Simulation summary

With ωB97M-V/SMD//B3LYP-D4, we obtain for the fourth transition state in the aqueous cleavage of the Si-O bond of Si(OH)3-OB(OH)3⁻ (a cluster model of borosilicate glass) by HF with H3O⁺ (3 further explicit waters, etchant at 1 mol/L, its parts already together, associative path; at this point: H transfer) a Si-O Wiberg bond order (bond to the leaving group) of 0.41, an intrinsic atomic orbital charge on the central Si of 1.94 e and an intrinsic atomic orbital charge on the leaving O of -0.73 e.
With r²SCAN+rVV10 on rescaled rev-vdW-DF2 geometries, we obtain for F substituted for one Mo atom 2.3 Å beneath the Mo/Si-terminated tetragonal MoSi2(110) surface (optimized geometry has F off its nominal site) (remark: the same calculation in rev-vdW-DF2 missed its lab check on pure metals) a substitution energy (F taken from gaseous HF minus ½ H2, Mo returned to solid Mo) of 4.29 eV and a segregation energy (from the like site 4.6 Å deep, negative if this site is favored) of -0.38 eV.
Calculations on MoCl5 adsorbed on a full inhibitor layer of butylphosphonic acid (bound by BuPO3H2 + OH* → PC4H10O3* + H2O; 5.4 per nm²), less one molecule per cell, on amorphous Al2O3 with 7.2 OH per 100 Å² of surface (1.11 nm² periodic slab model) with transition-state theory on r²SCAN+rVV10 (remark: not checked against measurements; one patch of a glass that a learned potential made; the reference layer relaxed to a lower form; the slab has a lower form; with estimated vibrations) yield a Arrhenius activation energy of molecular desorption (400 °C) of 1.42 eV, a log10 of the prefactor of molecular desorption in s⁻¹ (400 °C) of 19.4, a log10 of the rate constant of molecular desorption in s⁻¹ (250 °C) of 5.7, a log10 of the rate constant of molecular desorption in s⁻¹ (400 °C) of 8.8 and a log10 of the rate constant of molecular desorption in s⁻¹ (550 °C) of 10.7.
With r²SCAN-D4//ωB97X-D3(BJ), we obtain for the gas-phase dissociative ionization e⁻ + SbH2Me → SbH2⁺ + CH3 + 2 e⁻ (remark: not checked against measurements) a thermochemical threshold energy at 0 K of 11.05 eV.
With r²SCAN+rVV10, we obtain for the etch step (*Ge)SiI3 + HF(g) + H2O(g) → *GeH + H2O(g) + SiI3F(g) (HF breaking the last Si-Ge back bond, with H2O as the proton's relay) on Ge(111):H (1 H per top Ge) (lateral cell size: 1.25 nm²) (remark: its k-points omit Γ, so the gap may be too wide) a highest occupied level of the slab (before the step, relative to vacuum) of -4.91 eV, a lowest unoccupied level of the slab (before the step, relative to vacuum) of -3.42 eV, a highest occupied level of the slab (after the step, with any gaseous product gone, relative to vacuum) of -4.69 eV and a lowest unoccupied level of the slab (after the step, with any gaseous product gone, relative to vacuum) of -3.20 eV.
Calculations on gaseous Ta(O)H(OiPr)2 (name: hydridodiisopropoxooxotantalum) with B2GP-PLYP-D3(BJ)//ωB97X-D3(BJ) (remark: not checked against measurements; the ion is at best metastable; a dipole-bound anion wouldn't show in this basis) yield an adiabatic electron affinity of -0.22 eV.
Calculations on the reaction Si-C + HF → Si-F + H-C of one molecule with one Si-C bond in amorphous Si42C10O64 cell representing H-free SiOC with 9 at.% C (3 typical bonds, averaged) with rev-vdW-DF2 on r²SCAN+rVV10 geometries (remark: barely checked against measurements; the glass is a bond-switching model; probably about 0.2 eV too low, to judge by coupled cluster on molecules) yield a transition-state energy (relative to the free gas and the empty glass) of 2.07 eV and an activation barrier (from the molecule's lowest state beside the bond) of 2.18 eV.
Calculations on a Si dangling bond (backed by three O) with added CH3 near the interface of SiO2 on Si(001) (3.1 Å into the amorphous SiO2 from interface 1) with HISS (remark: one site in one model; the site was built around H, so may be tight; a lower structure may be missing; not checked against measurements) yield a passivation reaction energy (negative if exothermic) exchanging atoms with graphite and H2 molecules (Fermi level at mid-gap of Si) of -3.26 eV and a passivation reaction energy (negative if exothermic) from CH4, releasing 1/2 H2 (Fermi level at mid-gap of Si) of -1.80 eV.
With B3LYP-D4/C-PCM, we obtain for the second transition state in the aqueous cleavage of the Ga-O bond of [Ga(OH)3-OSi(OH)3]⁻ (a cluster model of a silicate of Ga) by HF2⁻ (3 further explicit waters, etchant at 1 mol/L, a path on which the metal first binds the new group; at this point: Ga-F forms) (remark: continuum solvation is poor at so high a charge) a Ga-O distance (bond to the leaving group) of 1.861 Å, a magnitude of the imaginary frequency of 54 cm-1, a Ga-F distance (forming bond) of 2.803 Å and an angle between the forming bond and the bond to the leaving group of 84 degrees.
Calculations on the gas-phase reaction AuMe(NH3) → AuMe + NH3 with a collision-limit estimate on ωB97M(2)//PBE0-D3(BJ) (remark: not checked against measurements) yield a log10 of an upper bound on the high-pressure rate constant in s⁻¹ (200 °C) of 3.0, a log10 of an upper bound on the high-pressure rate constant in s⁻¹ (300 °C) of 5.4 and a log10 of an upper bound on the high-pressure rate constant in s⁻¹ (400 °C) of 7.1.
With RPBE-D3//r²SCAN+rVV10, we obtain for SiMe3(OMe) adsorbed on Si(100)-(2×1), with one OH and one H on each dimer, and every OH on the same side of the row (molecular adsorbate, areal density 0.85 nm⁻²) (remark: not checked against measurements) an adsorption energy (negative if bound) of -0.66 eV.
Calculations on an In atom (neighbours O at 2.02, 2.09 and 2.16 Å; nearest metal In at 3.21 Å; 1.88 Å from the defect) with the most spin in its sphere at an O vacancy (charge +1; the missing O was bonded to 3 In; nearest metals In at 1.9 Å, In at 2.1 Å, In at 2.3 Å, In at 3.4 Å and In at 3.4 Å) in amorphous In-Ga oxide (In:Ga = 2:1) with LAK on r²SCAN geometries (remark: a learned potential made the glass; this form is never the stable one in HSE06) yield a net s spin on the atom (in its PAW sphere) of 0.102 electrons, a net p spin on the atom (in its PAW sphere) of 0.085 electrons and a net d spin on the atom (in its PAW sphere) of 0.002 electrons.
Calculations on the gas-phase reaction GeCl2(OH)2 → GeCl2(OH) + OH with ωB97M-V//PBE0-D3(BJ) (remark: not checked against measurements) yield a bond dissociation enthalpy at 298 K of 411.4 kJ/mol, a Gibbs energy of reaction at 298 K and 1 bar of 363 kJ/mol, a Gibbs energy of reaction at 500 K and 1 bar of 330 kJ/mol and a Gibbs energy of reaction at 700 K and 1 bar of 297 kJ/mol.
Calculations on the gas-phase reaction Al(N(CH3)2)2(CH3) → Al(N(CH3)2)(CH3) + N(CH3)2 with ωB97M(2)//PBE0-D3(BJ) (remark: not checked against measurements) yield a reaction enthalpy at 298 K of 387.1 kJ/mol.
Calculations on a vacancy on the O sublattice in hexagonal La2O3 [P-3m1, trigonal] (O site in a shell of 6 La, mean radius 2.73 Å, charge states +2 and +1 with net moments of 0 μB and 1 μB respectively, the +2 state being metastable) with DD-r²SCAN yield a mass-weighted displacement ΔQ between the charge states (+2/+1) of 4.05 amu^½ Å and a largest displacement of an atom between the charge states (+2/+1) of 0.23 Å.
Calculations on MeOH adsorbed on bare CoSi2(111), ending in a Si-Co-Si trilayer (molecular adsorbate, areal density 0.91 nm⁻²) with RPBE yield a shortest bond from adsorbate O to surface Si of 2.10 Å.
With transition-state theory on optB88-vdW//r²SCAN+rVV10, we obtain for (cyclopentadienyl)tris(dimethylamido)hafnium adsorbed on a full inhibitor layer of trimethoxy(phenyl)silane (bound by SiPh(OMe)3 + H* → SiC8H11O2* + CH4O; 2.1 per nm²), less one molecule per cell, on amorphous SiO2 with 4.1 OH per 100 Å² of surface (1.45 nm² periodic slab model) (remark: not checked against measurements; one patch of a glass that a learned potential made; the reference layer relaxed to a lower form; the slab has a lower form; with estimated vibrations) a Arrhenius activation energy of molecular desorption (250 °C) of 1.35 eV, a log10 of the rate constant of molecular desorption in s⁻¹ (150 °C) of 3.0, a log10 of the rate constant of molecular desorption in s⁻¹ (250 °C) of 6.1 and a log10 of the rate constant of molecular desorption in s⁻¹ (350 °C) of 8.2.
With PBEsol ΔSCF on r²SCAN geometries, we obtain for a substitutional Sn impurity at the Hf site in m-HfO2 (charge 0, atom: O with 3 Hf at 2.11 to 2.20 Å and 1 Sn at 2.39 Å, 2.4 Å from the defect) (remark: such values missed their lab check) a core-level O 1s binding-energy shift (relative to the same site in the perfect crystal) of -0.28 eV and a core-level O 1s binding-energy shift (relative to the mean over O's sites in the perfect crystal) of -0.04 eV.
With optB88-vdW//PBE0-D3(BJ), we obtain for the gas-phase reaction AlH(CH3)Br → AlHBr + CH3 (remark: not checked against measurements) a reaction enthalpy at 298 K of 322.2 kJ/mol.
With HSE06 on r²SCAN geometries, we obtain for a Ga atom (bonded to 5 O; 3.94 Å from the defect) at an O vacancy (charge 0; the missing O was bonded to 2 In and 2 Ga; nearest metals Ga at 1.5 Å, Ga at 1.7 Å, In at 2.3 Å, In at 2.4 Å and Ga at 3.4 Å) in amorphous In-Ga-Zn oxide (In:Ga:Zn = 4:1:1) (remark: such values missed their lab check; a learned potential made the glass; the structure isn't a minimum in HSE06) a quadrupole coupling C_Q of ⁷¹Ga of 17.8 MHz.
Calculations on H trapped at a vacancy of C in Mo2C [Pbcn] (H next to 6 Mo) with RPBE on rescaled r²SCAN geometries (remark: not checked against measurements) yield a binding energy of interstitial H to the vacancy (positive if they attract, without zero-point energy) of 0.60 eV and a binding energy of interstitial H to the vacancy (positive if they attract, with zero-point energy from r2SCAN) of 0.58 eV.
Calculations on gaseous InClBr (name: bromochloroindium) with binary-encounter-Bethe (BEB) theory on Hartree-Fock orbitals with an ωB97M-V threshold (remark: not checked against measurements) yield a total electron-impact ionization cross section at 70 eV of 10.9 Å², a total electron-impact ionization cross section at 100 eV of 10.4 Å², a total electron-impact ionization cross section at 200 eV of 8.17 Å², a total electron-impact ionization cross section at 500 eV of 4.82 Å² and a total electron-impact ionization cross section at 1000 eV of 2.94 Å².
Calculations on randomly placed Si atoms on W sites in Si3 W5 [I4/mcm, tetragonal] (defect-to-lattice-site ratio 6.2:100, corresponding to 10% of the tungsten positions) with DFT (PBEsol) yield a shortest distance from Si to the nearest Si of 2.34 Å, a shortest distance from Si to the nearest W of 2.35 Å and a shortest distance from W to the nearest W of 2.43 Å.
Calculations on an isolated system of one neutral lutetium atom and one neutral bismuth atom (lowest-energy state found, with respect to the isolated atoms) with scalar-relativistic ωB97M-V (remark: not checked against measurements; lacks spin-orbit coupling, which matters here) yield an interaction energy (2 Å apart) of 4.457 eV, an interaction energy (2.2 Å apart) of 0.571 eV, an interaction energy (2.4 Å apart) of -1.105 eV and an interaction energy (2.6 Å apart) of -1.595 eV.
With DD-RSH-CAM, we obtain for a substitutional Cl impurity at the O site in cuprite Cu2O (remark: this charge state isn't settled) a distance from the Cl atom to its nearest neighbour, Cu (charge +1) of 2.13 Å, a displacement of the Cl atom from the lattice site (charge +1) of 0.01 Å, a distance from the Cl atom to its nearest neighbour, Cu (charge 0) of 2.26 Å, a displacement of the Cl atom from the lattice site (charge 0) of 1.52 Å, a distance from the Cl atom to its nearest neighbour, Cu (charge -1) of 2.28 Å and a displacement of the Cl atom from the lattice site (charge -1) of 1.69 Å.
Calculations on the Cl-for-O substitutional defect in an m-HfO2(010) MIM capacitor (W(110) electrodes, excess O of 5.6 × 10¹⁴ atoms/cm²) (2.1 Å from the outermost electrode layer at interface 1, site with 2 Hf + 2 W nearest neighbours, areal density 9.4×10¹³ cm⁻²) with HSE06 hybrid DFT (remark: one site in one model; the defect moves or rebonds away from this site; includes another atom's leaving its site) yield a number of Bader electrons that the electrode gains from the defect of 0.53 and a Bader charge of the Cl atom of -0.75 e.
With HSE06 hybrid DFT, we obtain for the B–vacancy pair in C [Fd-3m, cubic] (charge state -1, S = 1, approximately C_3v symmetry) a net spin on all the B atoms of -0.08 electrons and a net spin on all the C atoms of 2.08 electrons.
Calculations on a substitutional Hf impurity at the Zn site in O1 Zn1 with r²SCAN with HSE06 band edges + a hydrogenic model with r²SCAN's band mass (remark: spin-orbit coupling matters here, and is left out; less sure for a partly filled d or f shell; the host's gap may be too narrow) yield a transition level above valence band (+2/+1) of 2.41 eV, a transition level below conduction band (+2/+1) of 0.13 eV, a transition level above valence band (+1/0) of 2.51 eV and a transition level below conduction band (+1/0) of 0.03 eV.
Calculations on the dissociation of adsorbed AlFI2 into adsorbed AlFI and I on the Al/Ir-terminated IrAl(110) surface with RPBE//rev-vdW-DF2 (remark: this method puts whole depositions too far uphill) yield a reaction energy (each species adsorbed separately) of -0.02 eV.
With r²SCAN on HSE06 geometries, we obtain for Cu on Ti's site in rutile TiO2 [P42/mnm] (charge 0, spin 3/2, about C1 symmetry, nucleus: Cu with 6 O at 1.96 to 1.99 Å, part of the defect and with the most spin) (remark: a lower, rearranged state exists) a net spin on the atom (in its Voronoi cell) of 1.019 electrons.
Calculations on an O atom (bonded to 2 Ga and 1 Zn at 1.83 to 1.87 Å) in amorphous In-Ga-Zn oxide (In:Ga:Zn = 1:1:2) (defect-free, quenched sample 2) with r2SCAN meta-GGA (remark: such values missed their lab check; a learned potential made the glass) yield a quadrupole coupling C_Q of ¹⁷O of 5.39 MHz and a field-gradient asymmetry η of 0.27.
With ωB97M-V//ωB97X-D3(BJ), we obtain for the encounter complex of Al(CH3)2Cl and SiH2 preceding the gas-phase insertion that yields Al(SiH2Cl)(CH3)2 (S = 0) (remark: not checked against measurements) an enthalpy at 298 K relative to the separated reactants of -121.8 kJ/mol.